{"formula": "c-elemental silicon", "case": "C–Cu defect pair (C(Si)–Cu(i)), total magnetic moment 1 μB for q = 0 and 0 μB for q = -1, metastable configuration at q = 0", "xc": "HSE06", "remark": "one charge is never the lowest (negative U); the pair isn't bound at some charges; one vibration describes it poorly; such values missed their lab check", "dimensionless Huang–Rhys coupling constant S for the defect relaxing in charge state 0 from its charge -1 geometry": 36, "effective phonon energy ħΩ in charge state 0, along the 0/-1 configuration coordinate [meV]": 9, "dimensionless Huang–Rhys coupling constant S for the defect relaxing in charge state -1 from its charge 0 geometry": 38, "effective phonon energy ħΩ in charge state -1, along the 0/-1 configuration coordinate [meV]": 12, "emission linewidth at 0 K for hole capture by the -1 charge state [eV]": 0.07}
{"formula": "amorphous SiO2 bearing 4.1 silicon-bound CH3 groups per square nanometer", "case": "Cl atom (bonded to Si of the surface) of reacted Cl2 (split into CH3Cl (with CH3 from the slab, with no bond to the surface) and Cl (on Si)), adsorbate coverage of 0.69 per nm²", "xc": "r2SCAN ΔSCF on r2SCAN+rVV10 geometries", "remark": "its lab check passed, but had no case like this; one small patch, and a learned potential made the glass; other products may be lower", "Cl 2p3/2 XPS peak position on a binding-energy scale zeroed at the adsorbate-free surface's vacuum level and calibrated with one measured line [eV]": 205.42}
{"formula": "reactant complex of the gas-phase oxidative addition Ru(dmbd)(CO)2 + SiH2Cl2 → RuH(SiHCl2)(dmbd)(CO)2", "case": "singlet; dmbd: 2,3-dimethylbutadiene", "xc": "ωB97X-D3(BJ)", "silicon–hydrogen distance for the bond that the reaction cleaves [Å]": 1.47, "Mayer bond index of the Si-H bond that the reaction cleaves": 0.95, "Ru–Si separation for the bond created by the reaction [Å]": 3.29, "MBO(Ru–Si) for the bond formed during the reaction": 0.08, "Ru–H separation for the bond created by the reaction [Å]": 3.39, "MBO(Ru–H) for the bond formed during the reaction": 0.00}
{"formula": "AB-type thermal ALD of Mo on Mo(110) (A = MoH2Cp2, B = CH3OH)", "case": "doses: 10 Pa for 2 s then 100 Pa for 10 s, with 5 s purges", "xc": "a mean-field microkinetic model on optB88-vdW//rev-vdW-DF2 (worse than guessing on published processes)", "remark": "this model missed its lab check; the model has no sink for the precursor's carbon, so any that stays limits growth; no growth of Mo, with solid C favoured; that may be false, as this functional puts deposition too far uphill", "net Mo gain per ALD cycle at a substrate temperature of 100 °C [atoms/nm²]": 0.00, "net Mo gain per ALD cycle at a substrate temperature of 200 °C [atoms/nm²]": 0.00, "net Mo gain per ALD cycle at a substrate temperature of 300 °C [atoms/nm²]": 0.00, "net Mo gain per ALD cycle at a substrate temperature of 400 °C [atoms/nm²]": 0.00}
{"formula": "zinc-blende carborundum", "case": "Pt atom occupying a C lattice site (Pt(C)), charge state +2, free-carrier scattering neglected", "xc": "HSE06 (partly with r2SCAN force constants) + T-matrix and Boltzmann transport", "remark": "the same calculation in r2SCAN missed its lab check on dopants that give free carriers; the defect's scattering is probably a little low; from a small supercell, whose images affect the defect strongly", "lattice thermal conductivity (LTC) with 1 × 10^17 defects/cm^3 at T = 300 K [W/m-K]": 538, "phonon thermal conductivity at 300 K and a defect density of 1 × 10¹⁸ cm⁻³ [W/m-K]": 518, "lattice thermal conductivity at 300 K for a defect concentration of 1 × 10¹⁹ cm⁻³ [W/m-K]": 410, "phonon thermal conductivity at 300 K and a defect density of 1 × 10²⁰ cm⁻³ [W/m-K]": 171}
{"formula": "beta-Ga2O3", "sg": "C2/m", "case": "Al on Ga's site next to a vacancy of Ga, charge -1, spin 1, on the Ga site with 4 O at a mean 1.84 Å and the Ga site with 4 O at a mean 1.84 Å, about C2h symmetry", "xc": "HSE06", "N↑ − N↓ summed over all Al atoms [electrons]": 0.00, "N↑ − N↓ summed over all Ga atoms [electrons]": -0.03, "N↑ − N↓ summed over all O atoms [electrons]": 2.03}
{"formula": "the gas-phase reaction PMe2(NMe2) → PMe2 + NMe2", "xc": "r2SCAN-D4//PBE0-D3(BJ)", "remark": "not checked against measurements", "DH_298 (bond dissociation enthalpy) [kJ/mol]": 258.3}
{"formula": "indium monophosphide", "sg": "F-43m, no. 216", "case": "As on P's site at the intrinsic stacking fault on (111), net charge 0, measured from its energy on the bulk site", "xc": "r2SCAN (VASP)", "remark": "not checked against measurements", "site energy at 0.4 Å from the fault center toward the anion face (hexagonal stacking) [eV]": 0.000, "segregation energy in a hexagonally stacked layer 3.0 Å from the fault centre towards the cation face [eV]": -0.001, "site energy at 3.9 Å from the fault center toward the anion face (cubic stacking) [eV]": 0.001, "site energy at 10.7 Å from the fault center toward the anion face (cubic stacking) [eV]": 0.000}
{"formula": "rutile SnO2", "sg": "P42/mnm", "case": "B on Sn's site", "xc": "r²SCAN", "Bader charge on B for defect charge state q = +3 [e]": 2.42, "Bader charge on B for defect charge state q = +2 [e]": 2.43, "Bader charge on B for defect charge state q = -1 [e]": 2.43}
{"formula": "single Mg atom on freestanding monolayer h-BN with a divacancy", "xc": "rev-vdW-DF2 on r2SCAN+rVV10 geometries", "remark": "the same calculation in r2SCAN+rVV10 missed its lab check", "E_b at the lowest-energy site, relative to the free atom (positive = bound) [eV]": 5.31, "energy at the top of the pass-through barrier, relative to the atom far from the sheet [eV]": -5.06, "energy of the lowest-energy site referenced to the adatom on the pristine sheet [eV]": -5.16, "energy relative to an adatom on the pristine sheet at the transition state for passing through [eV]": -4.91}
{"formula": "Ge(100)-(2×1) with H-Ge-Ge-H surface dimers (one H per dimer atom)", "case": "reaction SiH3Me → SiH2Me* + H* (SiH3Me = methylsilane), slab cell with a surface area of 1.28 nm²", "xc": "r2SCAN+rVV10", "Si–Ge separation at the saddle point for the bond that forms [Å]": 3.56, "H–Ge separation at the saddle point for the bond that forms [Å]": 1.88, "Si–H separation at the saddle point for the bond that breaks [Å]": 1.53, "lower bound on the saddle-point imaginary frequency [cm-1]": 99}
{"formula": "clean tungsten (110) surface", "case": "MoCl5 adsorbed on a full inhibitor layer of trichloro(propyl)silane (bound by Si(nPr)Cl3 → SiC3H7* + 3 Cl*; 1.3 per nm²), less one molecule per cell,, slab cell with a surface area of 1.48 nm²", "xc": "r2SCAN+rVV10", "remark": "the inhibitors move aside, over an unknown barrier", "minimum Mo(molecule)–W(surface) distance [Å]": 2.73, "vertical distance of the precursor's Mo above the undisturbed layer's highest heavy atom [Å]": -2.1, "total Bader charge of the adsorbed molecule [e]": -1.83}
{"formula": "a-HfO2 functionalized with OH at 6.7 groups/nm²", "case": "surface Hf atom (bonded to 6 O, and to N of the adsorbate; 1.4 Å below the adsorbate-free surface's top heavy atom) beside intact adsorbed Zr(NMe2)4, adsorbate coverage of 0.84 per nm²", "xc": "r2SCAN ΔSCF on r2SCAN+rVV10 geometries", "remark": "its lab check passed, but had no case like this; one small patch, and a learned potential made the glass; its calibration, in a metal, may not carry over; at best metastable, as a reacted form is lower; a bond of the surface opens; less sure for a transition metal in a compound", "Hf 4f7/2 XPS peak position on a binding-energy scale zeroed at the adsorbate-free surface's vacuum level and calibrated with one measured line [eV]": 21.08}
{"formula": "amorphous InGaZnO4 of low density (4.75 g/cm³)", "case": "Ga atom (bonded to 4 O; 3.14 Å from the defect) at interstitial H (charge -1; as a hydroxyl; nearest metals In at 2.6 Å, Zn at 2.7 Å, In at 2.7 Å, Ga at 3.0 Å and Ga at 3.1 Å)", "xc": "LAK on r2SCAN geometries", "remark": "such values missed their lab check; a learned potential made the glass; metals trap two of the electrons, and in HSE06 such forms are almost never as stable as charge +1", "⁷¹Ga quadrupole coupling C_Q (eQV_zz/h) [MHz]": 28.1}
{"formula": "Ru(0001), with a quarter layer of O in hcp hollows (2×2)", "case": "surface Ru atom (bonded to 9 Ru, and to Si of the adsorbate; 1.2 Å below the adsorbate-free surface's top heavy atom) beside reacted SiI4 (split into ISi (on O and Ru) and 3 × I (on Ru)), coverage 0.99 per nm²", "xc": "r2SCAN ΔSCF on r2SCAN+rVV10 geometries", "remark": "its lab check passed, but had no case like this; other products may be lower", "Ru 3d5/2 core-electron binding energy (CEBE) from E_F on a scale anchored to one measured line [eV]": 279.77, "ΔE_B(Ru 3d5/2) relative to the substrate line [eV]": -0.23, "initial-state term of ΔE_B(Ru 3d5/2) relative to the substrate line [eV]": -0.28, "final-state component of the Ru 3d5/2 CLS (referenced to the substrate line) [eV]": 0.05}
{"formula": "reaction EtCpH* → (EtCp)* + H* on Si-terminated CoSi2(111)", "case": "EtCpH: 1-ethylcyclopentadiene", "xc": "RPBE//rev-vdW-DF2", "remark": "not checked against measurements", "energy of reaction with all species adsorbed separately [eV]": -0.13}
{"formula": "Si-N bond scission by aqueous H3PO4 in SiF3-N(SiH3)2 (a model cluster for Si3N4)", "case": "3 additional explicit water molecules, 1 M etchant, associative mechanism", "xc": "ωB97M-V/C-PCM//B3LYP-D4", "remark": "this method missed its lab check", "Gibbs free energy of association of the separated reactants into the reactant complex at 25 °C [kJ/mol]": 26.3, "activation free energy from the separated reactants to the first transition state (Si–O bond formation) at 25 °C [kJ/mol]": 27.6, "Gibbs free energy at 25 °C of adduct intermediate Int1 referenced to the infinitely separated reactants [kJ/mol]": 24.1, "free energy of the hydrogen-transfer transition state TS2 with respect to the isolated reactants at 25 °C [kJ/mol]": 47.8, "Gibbs free energy of the second intermediate (adduct) relative to the separated reactants at 25 °C [kJ/mol]": 19.2, "ΔG(separated reactants → Si-N cleavage TS3) at 25 °C [kJ/mol]": 31.0}
{"formula": "Sc-doped rocksalt GaN with 8.33% of the cation sites substituted", "case": "fully relaxed, single Ga44Sc4N48 SQS", "xc": "HSE06 on r2SCAN+rVV10 geometries", "remark": "the same calculation in r2SCAN+rVV10 missed its lab check", "energy relative to the wurtzite phase [meV per formula unit]": 801.4}
{"formula": "C on O's site in a stack of amorphous HfO2 between TaN(001) electrodes with 4.8 more O per nm²", "case": "2.0 Å from the electrode's outer plane at interface 1, at a site bonded to 2 Hf + 1 Ta, 8.0×10¹³ per cm²", "xc": "GGA-PBEsol", "remark": "one site in one model", "Bader charge transfer from defect to electrode, in electrons gained by the electrode": -0.52, "Bader charge of the C atom [e]": -1.60}
{"formula": "SiBr4 adsorbed on bare Rh(111)", "case": "coverage 1.01 per nm², intact", "xc": "vdW-DF2", "remark": "the same calculation in r2SCAN+rVV10 missed its lab check; at best metastable, as a reacted form is lower in r2SCAN+rVV10", "adsorption energy, defined as E(adsorbate/surface) − E(surface) − E(free adsorbate) [eV]": -0.60}
{"formula": "Σ35 (513)[11-2] symmetric tilt grain boundary in CsCl-type NiAl", "xc": "r²SCAN", "remark": "not checked against measurements", "E_GB [J/m²]": 1.326, "interface excess volume per area [Å]": 0.38}
{"formula": "interstitial H near the interface of monoclinic HfO2(001) on amorphous SiO2", "case": "1.6 Å into the amorphous SiO2 from interface 1, bonded to 1 O at charge +1, bonded to 1 Si at charge -1", "xc": "r²SCAN", "remark": "one site in one model; includes a wider rearrangement of the stack; the same calculation in HSE06 missed its lab check", "(+1/-1) charge transition level above the VBM of monoclinic HfO2 [eV]": 3.46}
{"formula": "Mg-doped polar orthorhombic ZrO2 (Pca2₁) with Mg on 3.12% of cation sites and charge-compensating vacancies on 1.56% of O sites", "case": "ε = 0% (biaxial), (111) film, Zr31MgO63 SQS supercell, uniform P reversal, oxygen moving across the cation planes via a Pbcm structure", "xc": "r2SCAN+rVV10", "average anion displacement during polarization switching, measured against the cations [Å]": 0.707, "path-averaged dynamical charge of the anion [e]": -2.00}
{"formula": "interstitial Pb in amorphous SiO2", "case": "E_F halfway between the valence and conduction band edges", "xc": "PBEsol on r2SCAN geometries", "remark": "not checked against measurements; a learned potential made the glass", "energetically favoured charge state [e]": 1}